Computed values

sphalerite-type CdSe, [001]–[110] shear strain: +2.25% by GW (G₀W₀@PBE) => calculated bandgap 1.16 eV; vs experimental value: unstrained CdSe (sphalerite, F-43m): band gap 1.7 eV (300 K, direct)